Computed values

GAM gives the (100) ordered Cd0.8Zn0.2Te surface (No. 82) (20.2 Å slab) a VBM depth below vacuum of 5.00 eV. HSE06 hybrid DFT gives a (11-20) film of NiAuIn2 (about 8 Å thick, with Ag for the outermost In) a D(E) averaged from about 0.2 eV below to about 0.2 eV above E_F of 0.304 states/eV per atom.